Simulation summary

| Compound | Space group | Case | Theory | Result |
|---|---|---|---|---|
| Y2Pt4Al3Ge | P-4m2 | neutral missing Al atom (4-fold site), 30-atom cell | rMS-RPBEl | density of states within about 0.4 eV of the Fermi level 0.493 states/eV per atom |
| ScZrRuCo (110) | P4mm | 9.0 Å film | PBEsol | work function 4.16 eV |
| Ti3Pd3Ge2Si | - | (10-10) slab, about 11 Å thick (on the ordered crystal's own axes), with Pt for the outermost Ge | PBEsol | density of states within about 0.2 eV of the Fermi level 1.119 states/eV per atom; spin polarisation near the Fermi level 5.01 %; largest spin moment on one atom 0.184 μB |
| Y3Pd8Cu | Cm | neutral interstitial C atom, 36-atom cell | PBEsol | density of states within about 0.4 eV of the Fermi level 0.479 states/eV per atom |